formula & symmetry & functional & result \\
\hline
SrOsO$_{4}$ & Pbcm & r2SCAN meta-GGA & average volume of strontium atoms by Bader partitioning 15.6 Å3; average volume of osmium atoms by Bader partitioning 10.2 Å3; average volume of oxygen atoms by Bader partitioning 12.3 Å3 \\
BaAg$_{6}$Ga$_{2}$ & P4/mmm & r2SCAN meta-GGA & average volume of barium atoms by Bader partitioning 26.6 Å3; average volume of silver atoms by Bader partitioning 19.9 Å3; average volume of gallium atoms by Bader partitioning 20.5 Å3 \\
Ca4ZrTi3Ge4O20 & P-1 & r2SCAN meta-GGA & average volume of calcium atoms by Bader partitioning 12.1 Å3; average volume of zirconium atoms by Bader partitioning 9.8 Å3; average volume of titanium atoms by Bader partitioning 6.8 Å3; average volume of germanium atoms by Bader partitioning 7.8 Å3; average volume of oxygen atoms by Bader partitioning 14.3 Å3 \\
C$_{10}$H$_{24}$N$_{2}$NiO$_{6}$ & C2 & r2SCAN+rVV10 & average volume of nitrogen atoms by Bader partitioning 12.2 Å3; average volume of hydrogen atoms by Bader partitioning 5.7 Å3; average volume of nickel atoms by Bader partitioning 9.0 Å3; average volume of carbon atoms by Bader partitioning 7.7 Å3; average volume of oxygen atoms by Bader partitioning 17.0 Å3 \\
Cr$_{3}$SnN & P$\bar{4}$m2 & r2SCAN meta-GGA & average volume of chromium atoms by Bader partitioning 11.6 Å3; average volume of tin atoms by Bader partitioning 24.1 Å3; average volume of nitrogen atoms by Bader partitioning 10.6 Å3 \\
Nb$_{9}$MoO$_{25}$ & C2 & r2SCAN+U & average volume of niobium atoms by Bader partitioning 9.5 Å3; average volume of molybdenum atoms by Bader partitioning 10.3 Å3; average volume of oxygen atoms by Bader partitioning 15.1 Å3 \\
Yb$_{2}$O$_{2}$Se & P$\bar{3}$m1 & r2SCAN meta-GGA & average volume of ytterbium atoms by Bader partitioning 13.2 Å3; average volume of oxygen atoms by Bader partitioning 13.8 Å3; average volume of selenium atoms by Bader partitioning 29.0 Å3 \\
LaCu4P3 & P4/nmm & r2SCAN meta-GGA & average volume of lanthanum atoms by Bader partitioning 19.7 Å3; average volume of copper atoms by Bader partitioning 12.3 Å3; average volume of phosphorus atoms by Bader partitioning 18.0 Å3 \\
Au3Al & Immm & r2SCAN meta-GGA & average volume of gold atoms by Bader partitioning 20.2 Å3; average volume of aluminum atoms by Bader partitioning 6.8 Å3 \\
Fe$_{2}$Co$_{4}$Zn$_{2}$C & I4/mmm & r2SCAN meta-GGA & average volume of iron atoms by Bader partitioning 10.7 Å3; average volume of cobalt atoms by Bader partitioning 11.5 Å3; average volume of zinc atoms by Bader partitioning 11.7 Å3; average volume of carbon atoms by Bader partitioning 8.5 Å3 \\
CoNiPd$_{2}$ & P4/mmm & r2SCAN meta-GGA & average volume of cobalt atoms by Bader partitioning 10.8 Å3; average volume of nickel atoms by Bader partitioning 11.0 Å3; average volume of palladium atoms by Bader partitioning 15.1 Å3 \\
GaF3 & Cmcm & r2SCAN meta-GGA & average volume of gallium atoms by Bader partitioning 6.4 Å3; average volume of fluorine atoms by Bader partitioning 13.7 Å3 \\
CH$_{4}$AgClN$_{2}$S & Pbca & r2SCAN+rVV10 & average volume of silver atoms by Bader partitioning 21.0 Å3; average volume of carbon atoms by Bader partitioning 6.3 Å3; average volume of nitrogen atoms by Bader partitioning 15.3 Å3; average volume of hydrogen atoms by Bader partitioning 2.9 Å3; average volume of sulfur atoms by Bader partitioning 23.4 Å3; average volume of chlorine atoms by Bader partitioning 28.7 Å3 \\
C$_{12}$H$_{11}$N$_{5}$O$_{6}$S & P$\bar{1}$ & r2SCAN+rVV10 & average volume of carbon atoms by Bader partitioning 9.2 Å3; average volume of hydrogen atoms by Bader partitioning 5.2 Å3; average volume of oxygen atoms by Bader partitioning 16.2 Å3; average volume of nitrogen atoms by Bader partitioning 12.4 Å3; average volume of sulfur atoms by Bader partitioning 5.5 Å3 \\
FePd2Pt & P4/mmm & r2SCAN meta-GGA & average volume of iron atoms by Bader partitioning 10.3 Å3; average volume of palladium atoms by Bader partitioning 14.9 Å3; average volume of platinum atoms by Bader partitioning 17.7 Å3 \\
Ca$_{6}$ZnGa$_{5}$ & Cmmm & r2SCAN meta-GGA & average volume of calcium atoms by Bader partitioning 14.9 Å3; average volume of zinc atoms by Bader partitioning 30.8 Å3; average volume of gallium atoms by Bader partitioning 34.2 Å3 \\
C6H18N4O4 & P21/c & r2SCAN+rVV10 & average volume of carbon atoms by Bader partitioning 6.6 Å3; average volume of hydrogen atoms by Bader partitioning 4.4 Å3; average volume of oxygen atoms by Bader partitioning 15.9 Å3; average volume of nitrogen atoms by Bader partitioning 17.2 Å3 \\
Tb$_{2}$Tl & Pmmn & r2SCAN meta-GGA & average volume of terbium atoms by Bader partitioning 22.4 Å3; average volume of thallium atoms by Bader partitioning 39.9 Å3 \\
ordered Mg$_{0.625}$Zn$_{0.375}$ & P6$_{3}$/mcm & r2SCAN meta-GGA & average volume of magnesium atoms by Bader partitioning 8.0 Å3; average volume of zinc atoms by Bader partitioning 37.8 Å3 \\
Li$_{3}$BaFeN$_{3}$ & R$\bar{3}$ & r2SCAN meta-GGA & average volume of lithium atoms by Bader partitioning 3.2 Å3; average volume of barium atoms by Bader partitioning 24.2 Å3; average volume of iron atoms by Bader partitioning 13.4 Å3; average volume of nitrogen atoms by Bader partitioning 18.8 Å3 \\
TiAgAl$_{2}$ & P4/mmm & r2SCAN meta-GGA & average volume of titanium atoms by Bader partitioning 11.8 Å3; average volume of silver atoms by Bader partitioning 22.4 Å3; average volume of aluminum atoms by Bader partitioning 14.8 Å3 \\
La$_{4}$Ga$_{2}$C & I4/mmm & r2SCAN meta-GGA & average volume of lanthanum atoms by Bader partitioning 26.6 Å3; average volume of gallium atoms by Bader partitioning 40.7 Å3; average volume of carbon atoms by Bader partitioning 17.7 Å3 \\
CaBrCl & P3m1 & r2SCAN+rVV10 & average volume of calcium atoms by Bader partitioning 13.5 Å3; average volume of bromine atoms by Bader partitioning 40.3 Å3; average volume of chlorine atoms by Bader partitioning 34.9 Å3 \\
BaMg$_{5}$Au$_{3}$ & Cmcm & r2SCAN meta-GGA & average volume of barium atoms by Bader partitioning 30.3 Å3; average volume of magnesium atoms by Bader partitioning 8.0 Å3; average volume of gold atoms by Bader partitioning 47.7 Å3 \\